Calculated properties

low-density amorphous InGaZnO₄ (5.24 g/cm³), O atom (bonded to 1 In and 3 Zn; to 1 In and 2 Zn without the defect; 3.68 Å from the defect) at interstitial H (charge +1; as a hydroxyl; nearest metals Zn at 2.6 Å, Zn at 2.6 Å, In at 2.8 Å, In at 2.9 Å and Ga at 3.2 Å) | r²SCAN (remark: such values missed their lab check; a learned potential made the glass) | ¹⁷O quadrupolar coupling constant C_Q: 2.43 MHz | asymmetry ηQ of the quadrupole coupling tensor: 0.89